DFT results

compound & space group & system & functional & remark & electron effective mass m* [m_e] & lab value \\
\hline
AsNbO$_{5}$ & P4/nmm, #129 & uniaxial [110] strain of +2%, laterally clamped & DFT (PBE) & - & 0.49 & - \\
CuInW2O8 & P2 & -1% uniaxial strain along [001] & DFT (PBE) & doubtful & 1.80 & - \\
O$_{5}$TiW & I4mm, #107 & - & DFT (PBE) & doubtful & 0.37 & - \\
zinc-blende InP & - & - & RPBE & - & 0.04 & electron mass 0.077 m_e (conductivity) \\
O$_{2}$PbSeTi & P4mm, #99 & - & AM05 & doubtful & 0.80 & - \\
Mg3Al2N4 & C2/c & +2.4% uniaxial strain along [100], other dimensions held & DFT-LDA & - & 0.27 & - \\
ordered In$_{0.75}$Ga$_{0.25}$S & P3m1, #156 & - & PBE+D3(BJ) & - & 0.15 & - \\
BiLi$_{2}$NbO$_{6}$ & R3, #146 & - & DFT (r2SCAN) & - & 0.68 & - \\
Mg2YVO6 & Cc & - & r2SCAN+rVV10 & doubtful & 5.94 & - \\
O$_{9}$Te$_{2}$V$_{2}$ & Fdd2, #43 & - & DFT (PBEsol) & - & 8.62 & - \\
LiNbS$_{3}$ & R-3, #148 & uniaxial strain ε = -0.75% along [1-100] & DFT (PBEsol) & doubtful & 0.83 & - \\
AlNbO$_{6}$Sr$_{2}$ & P4/mmm, #123 & under biaxial strain of -2% in the (100) plane & rSCAN & doubtful & 0.42 & - \\